Simulation summary

DFT (r2SCAN) gives an O atom (bonded to 2 In and 1 Zn; 3.96 Å from the defect) at interstitial H (charge -1; as H on metal; nearest metals Ga at 1.5 Å, Ga at 2.5 Å, Zn at 2.8 Å, Ga at 3.3 Å and Ga at 3.4 Å) in InGaZnO4 (amorphous, low density, 5.53 g/cm³) (remark: not checked against measurements; a learned potential made the glass; usually not the lowest form at this charge; includes a lasting rearrangement of the glass; without the cell's charged background, about 0.2 eV higher per unit of positive charge; with the core hole its sign may differ) an initial-state oxygen 1s core-electron binding energy minus its mean value in the film without defects of -0.15 eV and a defect-induced initial-state shift in the O 1s binding energy of the same atom of 0.02 eV.